DFT results

Formula  Space group  System  Functional  Remark  Result
non-crystalline In-Ga oxide with In and Ga in a 2:1 molar ratio  -  -  TASK  a learned potential made the glass; this method's gaps are too narrow, to judge by measurements; larger cells give narrower gaps  theoretical gap with tail states 2.41 eV
lone Ru adatom on stepped Rh(111) at the B step (triangular microfacet)  -  -  transition-state theory on r²SCAN+rVV10 with PBEsol's prefactor  this method missed its lab check on barriers; the adatom is metastable, as it's lower once it enters or rearranges the surface; functionals disagree on its spin; the slab's magnetism may be an artefact  rate per path of hopping on the terrace (25 °C) 1.6e+09 s⁻¹; rate per path of hopping on the terrace (100 °C) 6.9e+09 s⁻¹; rate per path of hopping on the terrace (250 °C) 3.8e+10 s⁻¹; rate per path of hopping on the terrace (400 °C) 9.8e+10 s⁻¹
non-crystalline Al₂O₃ carrying 7.2 OH per nm² of surface  -  surface O atom (bonded to H and 2 Al, and to Hf of the adsorbate; donating an H bond to O; 1.3 Å below the adsorbate-free surface's top heavy atom) beside intact adsorbed HfI4, at a coverage of 0.90/nm²  r²SCAN ΔSCF on r²SCAN+rVV10 geometries  its lab check passed, but had no case like this; one small patch, and a learned potential made the glass; the surface is metastable, as it has a lower form; a bond of the surface opens  core-level O 1s binding energy (from the vacuum level of the adsorbate-free surface, calibrated to one measured line) 537.19 eV; core-level O 1s binding-energy shift (relative to the substrate's own line) 1.16 eV; initial-state part of the O 1s shift (relative to the substrate's own line) 1.18 eV; final-state (screening) part of the O 1s shift (relative to the substrate's own line) -0.02 eV
amorphous In-Ga-Zn oxide (In:Ga:Zn = 3:1:2)  -  O atom (bonded to 2 In and 1 Ga at 1.84 to 2.18 Å), defect-free, quenched sample 2  DFT (r2SCAN)  such values missed their lab check; a learned potential made the glass  quadrupole coupling C_Q of ¹⁷O 4.48 MHz; field-gradient asymmetry η 0.35
Cu  Fm3̄m, cubic  freestanding 0.62-nm-thick (111)-oriented thin film, slab of 3 atomic layers, ordered H adlayer (9 atoms/nm²) on the top surface, 300 K, transport along [12̄1]  RPBE on rescaled r²SCAN geometries  not checked against measurements  ballistic conductance per width 6.09 G₀/nm; ballistic conductance per cross-sectional area 0.742 ×10¹⁵ S/m²; ratio to the bulk's ballistic conductance per area 0.691; ratio to the bulk's conductivity (at the same constant relaxation time) 0.494; ratio to the clean film's ballistic conductance (along the same crystal direction) 0.663
surface step Ir(CH₂CHCH₂)* + O* → Ir* + CH₂CH(CH₂)O* on the Ir(111) surface  -  -  harmonic transition-state theory on optB88-vdW//rev-vdW-DF2  the same calculation in rev-vdW-DF2 missed its lab check on barriers; the saddle is only one stage's, and another may be higher; DFT didn't follow the whole path  log10 of the forward rate constant in s⁻¹ (200 °C, per site at unit coverages) -5.2; log10 of the forward rate constant in s⁻¹ (300 °C, per site at unit coverages) -2.1; log10 of the forward rate constant in s⁻¹ (400 °C, per site at unit coverages) 0.0; log10 of the backward rate constant in s⁻¹ (300 °C, per site at unit coverages) 7.8
missing As atom near the interface of Al₂O₃ on In₀.₅Ga₀.₅As(001) terminated by cations  -  at a depth of 1.9 Å in In₀.₅Ga₀.₅As from interface 2 with Al₂O₃, bottom In₀.₅Ga₀.₅As(001) face with cation termination, site with bonds to 2 Ga and 2 In  TASK  one site in one model; shallow levels aren't counted; includes a wider rearrangement of the stack  stable charge with the Fermi level at the VBM of In0.5Ga0.5As 1 e; stable charge with the Fermi level at the CBM of In0.5Ga0.5As -1 e
fluorinated m-ZrO₂(1̄11), F areal density 18.0 × 10¹⁴ cm⁻²  -  reaction Zr(C2H5)2* + F* + Zn(C2H5)2(g) → Zr(C2H5)3* + ZnF(C2H5)(g) at a top Zr atom (originally bonded to already come out onto the surface, 6.4 Å from its site, and has 6 F), 1.33 nm² cell of a rebuilt version of the surface  ωB97M-V//r²SCAN+rVV10  not checked against measurements; includes a rearrangement of the surface; the surface has many rebuilt forms, and lower ones may exist; the surface is metastable, as it has a lower form  reaction energy of the ligand's uptake 1.64 eV
O vacancy near the amorphous Al₂O₃/amorphous SiO₂ interface  -  2.1 Å into the a-Al₂O₃ from interface 1  HISS  one site in one model; a metastable level in HSE06; the same calculation in HSE06 missed its lab check  transition level above valence band of amorphous Al2O3 (+1/0) 4.20 eV
reaction [WO₂F₃(H₂O)]⁻(aq) ⇌ [WO₂F₃(OH)]²⁻(aq) + H⁺(aq)  -  -  r²SCAN-D4/SMD//B3LYP-D4 with no outer waters and a literature proton hydration energy  the same calculation in ωB97M-V/SMD missed its lab check; the method's mean absolute error on like measurements is 4.0 log units  pKa at 25 °C 8.0
dissociation of Al(N(CH₃)₂)I2* into Al(N(CH₃)₂)I* and I* on Al-terminated Al₃Ti(110)  -  -  harmonic transition-state theory on r²SCAN+rVV10//rev-vdW-DF2  the same calculation in rev-vdW-DF2 missed its lab check on barriers  log10 of the forward rate constant in s⁻¹ (200 °C) 11.7; log10 of the forward rate constant in s⁻¹ (300 °C) 11.8; log10 of the forward rate constant in s⁻¹ (400 °C) 11.9; log10 of the backward rate constant in s⁻¹ (300 °C, per site at unit coverages) 11.4; log10 of the reaction probability per collision from the gas (300 °C) 0.0
W/o-Hf₀.₅Zr₀.₅O₂/W stack in short circuit ((001)-oriented Pca2_1 film, (110)-oriented metal)  -  8 cation planes thick, ordered alloy, bcc W strained to fit the film, abrupt single-domain model, polarization counted from cubic fluorite, with 1 O removed for each outermost cation at its top interface  PBEsol on r²SCAN+rVV10 geometries  not checked against measurements  difference between the polarities in the two interfaces' mean electron barrier (polarized up minus down) -0.69 eV; energy difference between the polarities (polarized up minus down) 0.43 J/m²
MoOI adsorbed on the Mo (111) facet  -  -  optB88-vdW//rev-vdW-DF2  the same calculation in rev-vdW-DF2 missed its lab check on binding energies  harmonic free energy of adsorption at 10 Pa (200 °C) -5.69 eV; harmonic free energy of adsorption at 10 Pa (300 °C) -5.40 eV; harmonic free energy of adsorption at 10 Pa (400 °C) -5.10 eV
the gas-phase addition MoOF4 + SiH4 → MoH(SiH3O)F4  -  -  PBE0-D3(BJ)//ωB97X-D3(BJ)  not checked against measurements  reaction enthalpy at 298 K 44.3 kJ/mol
the gas-phase ligand exchange Rh(CH2CHCH2)(CO)2 + Si2H6 → RhH(CO)2 + CH2CHCH2SiH2SiH3  -  -  transition-state theory with Eckart tunneling on ωB97M-V//ωB97X-D3(BJ)  not checked against measurements; a lower saddle may exist  log10 of the reaction probability per collision (100 °C, high-pressure limit) -13.4; log10 of the reaction probability per collision (200 °C, high-pressure limit) -11.5; log10 of the reaction probability per collision (300 °C, high-pressure limit) -10.5; log10 of the reaction probability per collision (400 °C, high-pressure limit) -9.8
Rh₂Si  Pnma, orthorhombic  Si-rich by 0.2 at.%  r²SCAN + dilute-defect thermodynamics  this method missed its lab check on diffusion in compounds  effective activation energy at 300 °C of diffusion by the Rh vacancy, formation plus migration (along a) 2.05 eV; effective activation energy at 300 °C of diffusion by the Si vacancy, formation plus migration (along a) 5.88 eV; effective activation energy at 300 °C of diffusion by the Si antisite-vacancy pair, formation plus migration (along a) 1.57 eV; effective activation energy at 300 °C of diffusion by the Rh interstitial, formation plus migration (along a) 5.61 eV; effective activation energy at 300 °C of diffusion by the Si interstitial, formation plus migration (along a) 2.88 eV